At the LDA level, trigonal ZnHgSe2 (11-20) (space group P3m1) (4.2 Å slab) (remark: doubtful: it includes the strain energy of another functional's geometry) shows a specific surface energy of 0.26 J m⁻².
According to PBE, orthorhombic Al2YN3 (110) (space group Cmc21) (15.0 Å slab) (remark: doubtful: it includes the strain energy of another functional's geometry) has a specific surface energy of 1.57 J m⁻².
According to PBE, monoclinic VTiO4 (010) (space group Pc) (13.7 Å slab) (remark: doubtful: it includes the strain energy of another functional's geometry) has a specific surface energy of 0.58 J m⁻².
At the MACE-MPA-0 (machine-learned potential) level, the (10-10) surface of wurtzite BP (space group P63mc) (8.3 Å film) shows a specific surface energy of 1.45 J m⁻².